Calculated properties

Q: What does r2SCAN give for N on O's site in amorphous In-Ga oxide (In:Ga = 1:2) (charge 0, with N bonded to Ga at 1.89 Å, Ga at 1.92 Å, In at 2.18 Å) (remark: a learned potential made the glass)?
A: The Bader charge on that N atom is -1.14 e.

Q: What does r2SCAN give for substitutional N at the O site in a-InGaZnO with In:Ga:Zn = 1:3:2 (q = 0, bond distances in Å: N-Ga 1.90, N-Ga 1.91, N-Zn 1.98) (remark: a learned potential made the glass)?
A: The Bader charge on that N atom is -1.16 e.

Task: estimate the r2SCAN result for N on O's site in amorphous In-Ga oxide (In:Ga = 1:5) (charge 0, with N bonded to Ga at 1.91 Å, Ga at 1.93 Å, Ga at 1.94 Å) (remark: a learned potential made the glass).
Answer: Bader charge on that N atom -1.15 e

Q: What does r2SCAN give for N on O's site in amorphous InGaZnO4 (charge 0, with N bonded to Zn at 1.90 Å, In at 2.14 Å, In at 2.15 Å) (remark: a learned potential made the glass)?
A: The Bader charge on that N atom is -1.17 e.

Q: What does r2SCAN give for N on O's site in amorphous Ga-Zn oxide (Ga:Zn = 1:5) (charge 0, with N bonded to Zn at 1.91 Å, Zn at 1.94 Å, Zn at 1.96 Å, Zn at 2.09 Å) (remark: a learned potential made the glass)?
A: The Bader charge on that N atom is -1.22 e.

Task: estimate the r2SCAN result for a substitutional nitrogen impurity (N_O) in an amorphous oxide of In and Ga in the atomic ratio 3:1 (charge state 0, N–Ga bond length 1.91 Å, N–In bond lengths 2.07 and 2.08 Å) (remark: a learned potential made the glass).
Answer: Bader charge on that N atom -1.12 e

Task: estimate the r2SCAN result for a substitutional nitrogen impurity (N_O) in an amorphous oxide of Ga and Zn in the atomic ratio 5:1 (in the 0 charge state, where nitrogen bonds to gallium atoms at 1.83, 1.91 and 1.92 Å) (remark: a learned potential made the glass).
Answer: Bader charge on that N atom -1.16 e

Task: estimate the r2SCAN result for N on O's site in amorphous In-Ga-Zn oxide (In:Ga:Zn = 2:3:1) (charge 0, with N bonded to Ga at 1.90 Å, Ga at 1.97 Å, In at 2.17 Å) (remark: a learned potential made the glass).
Answer: Bader charge on that N atom -1.16 e

Task: estimate the r2SCAN result for substitutional N at the O site in a-InGaZnO with In:Ga:Zn = 5:1:6 (charge state 0, N–Ga bond length 1.89 Å, N–In bond lengths 2.19 and 2.19 Å) (remark: a learned potential made the glass).
Answer: Bader charge on that N atom -1.11 e

Q: What does r2SCAN give for nitrogen incorporated in place of oxygen in the amorphous In₂O₃ network (charge 0, with N bonded to In at 2.11 Å, In at 2.24 Å, In at 2.27 Å, In at 2.38 Å) (remark: a learned potential made the glass)?
A: The Bader charge on that N atom is -1.15 e.

Task: estimate the r2SCAN result for substitutional N at the O site in a-InGaZnO with In:Ga:Zn = 3:2:1 (charge state 0, N–Ga bond length 1.90 Å, N–In bond lengths 2.11 and 2.13 Å) (remark: a learned potential made the glass).
Answer: Bader charge on that N atom -1.17 e

Task: estimate the r2SCAN result for substitutional N at the O site in a-InGaZnO with In:Ga:Zn = 2:1:1 (q = 0, bond distances in Å: N-Ga 1.85, N-Ga 1.90, N-In 2.12) (remark: a learned potential made the glass).
Answer: Bader charge on that N atom -1.20 e

Q: What does r2SCAN give for substitutional N at the O site in a-InGaZnO with In:Ga:Zn = 1:4:1 (in the 0 charge state, where nitrogen bonds to gallium atoms at 1.90, 1.98 and 2.14 Å) (remark: a learned potential made the glass)?
A: The Bader charge on that N atom is -1.21 e.

Q: What does r2SCAN give for N on O's site in amorphous In-Ga oxide (In:Ga = 2:1) (charge 0, with N bonded to Ga at 1.91 Å, In at 2.11 Å, In at 2.14 Å) (remark: a learned potential made the glass)?
A: The Bader charge on that N atom is -1.12 e.

Q: What does r2SCAN give for substitutional N at the O site in a-InGaZnO with In:Ga:Zn = 2:1:3 (q = 0, bond distances in Å: N-Zn 1.88, N-Zn 2.00, N-In 2.17) (remark: a learned potential made the glass)?
A: The Bader charge on that N atom is -1.13 e.

Q: What does r2SCAN give for N on O's site in amorphous In-Ga-Zn oxide (In:Ga:Zn = 3:1:1) (charge 0, with N bonded to In at 2.12 Å, In at 2.16 Å, In at 2.17 Å) (remark: a learned potential made the glass)?
A: The Bader charge on that N atom is -1.11 e.

Q: What does r2SCAN give for N on O's site in amorphous In-Zn oxide (In:Zn = 1:3) (charge 0, with N bonded to Zn at 1.94 Å, Zn at 1.95 Å, Zn at 2.00 Å, In at 2.17 Å) (remark: a learned potential made the glass)?
A: The Bader charge on that N atom is -1.26 e.

Task: estimate the r2SCAN result for substitutional N at the O site in a-InGaZnO with In:Ga:Zn = 1:1:2 (q = 0, bond distances in Å: N-Ga 1.85, N-Ga 1.90, N-Zn 1.91) (remark: a learned potential made the glass).
Answer: Bader charge on that N atom -1.19 e

Task: estimate the r2SCAN result for N on O's site in amorphous In-Ga-Zn oxide (In:Ga:Zn = 4:2:3) (charge 0, with N bonded to Ga at 1.90 Å, Ga at 1.91 Å, In at 2.23 Å, In at 2.40 Å) (remark: a learned potential made the glass).
Answer: Bader charge on that N atom -1.32 e

Task: estimate the r2SCAN result for a substitutional nitrogen impurity (N_O) in an amorphous oxide of In and Zn in the atomic ratio 2:1 (charge state 0, N–Zn bond length 1.91 Å, N–In bond lengths 2.11 and 2.12 Å) (remark: a learned potential made the glass).
Answer: Bader charge on that N atom -1.10 e

Q: What does r2SCAN give for nitrogen incorporated in place of oxygen in the amorphous Ga₂O₃ network (in the 0 charge state, where nitrogen bonds to gallium atoms at 1.86, 1.90 and 1.94 Å) (remark: a learned potential made the glass)?
A: The Bader charge on that N atom is -1.19 e.

Q: What does r2SCAN give for substitutional N at the O site in a-InGaZnO with In:Ga:Zn = 2:2:1 (charge state 0, N–Ga bond length 1.92 Å, N–In bond lengths 2.10 and 2.11 Å) (remark: a learned potential made the glass)?
A: The Bader charge on that N atom is -1.13 e.

Task: estimate the r2SCAN result for a substitutional nitrogen impurity (N_O) in an amorphous oxide of Ga and Zn in the atomic ratio 2:1 (in the 0 charge state, where nitrogen bonds to gallium atoms at 1.91, 1.94 and 1.97 Å) (remark: a learned potential made the glass).
Answer: Bader charge on that N atom -1.20 e

Q: What does r2SCAN give for substitutional N at the O site in a-InGaZnO with In:Ga:Zn = 3:1:2 (charge 0, with N bonded to Ga at 1.88 Å, Zn at 1.98 Å, In at 2.11 Å, Zn at 2.15 Å) (remark: a learned potential made the glass)?
A: The Bader charge on that N atom is -1.23 e.

Task: estimate the r2SCAN result for N on O's site in amorphous Ga-Zn oxide (Ga:Zn = 1:1) (charge 0, with N bonded to Ga at 1.84 Å, Zn at 1.89 Å, Zn at 1.94 Å) (remark: a learned potential made the glass).
Answer: Bader charge on that N atom -1.13 e

Task: estimate the r2SCAN result for a substitutional nitrogen impurity (N_O) in an amorphous oxide of In and Zn in the atomic ratio 1:2 (q = 0, bond distances in Å: N-Zn 1.93, N-Zn 2.00, N-In 2.14) (remark: a learned potential made the glass).
Answer: Bader charge on that N atom -1.16 e

Q: What does r2SCAN give for N on O's site in amorphous In-Ga-Zn oxide (In:Ga:Zn = 4:1:1) (charge 0, with N bonded to In at 2.09 Å, In at 2.13 Å, In at 2.15 Å) (remark: a learned potential made the glass)?
A: The Bader charge on that N atom is -1.08 e.

Task: estimate the r2SCAN result for a substitutional nitrogen impurity (N_O) in an amorphous oxide of In and Zn in the atomic ratio 5:1 (charge 0, with N bonded to Zn at 2.03 Å, In at 2.18 Å, In at 2.26 Å, In at 2.33 Å) (remark: a learned potential made the glass).
Answer: Bader charge on that N atom -1.24 e

Q: What does r2SCAN give for a substitutional nitrogen impurity (N_O) in an amorphous oxide of Ga and Zn in the atomic ratio 1:2 (charge 0, with N bonded to Ga at 1.88 Å, Ga at 1.90 Å, Zn at 2.00 Å, Zn at 2.41 Å) (remark: a learned potential made the glass)?
A: The Bader charge on that N atom is -1.22 e.

Task: estimate the r2SCAN result for N on O's site in amorphous In-Ga-Zn oxide (In:Ga:Zn = 10:1:1) (charge 0, with N bonded to Zn at 1.97 Å, In at 2.15 Å, In at 2.17 Å) (remark: a learned potential made the glass).
Answer: Bader charge on that N atom -1.13 e

Q: What does r2SCAN give for N on O's site in amorphous In-Ga oxide (In:Ga = 1:1) (charge 0, with N bonded to In at 2.09 Å, In at 2.14 Å, In at 2.15 Å) (remark: a learned potential made the glass)?
A: The Bader charge on that N atom is -1.12 e.

Task: estimate the r2SCAN result for a substitutional nitrogen impurity (N_O) in an amorphous oxide of In and Zn in the atomic ratio 1:1 (charge state 0, N–Zn bond length 1.92 Å, N–In bond lengths 2.08 and 2.14 Å) (remark: a learned potential made the glass).
Answer: Bader charge on that N atom -1.12 e